DFT results

A neutral O vacancy (site 3 of 3) in ScGeNbO6 [P42nm] (36-atom cell) was studied in DFT-HSE06, where its computed widest gap near the Fermi level equals 2.813 eV and its computed gap between filled and empty levels equals 2.813 eV. Within DFT-PBEsol, monoclinic PdNiAu2Sn6 [#14] (remark: without LO-TO splitting) is found to have a highest zone-center phonon frequency of 225 cm⁻¹.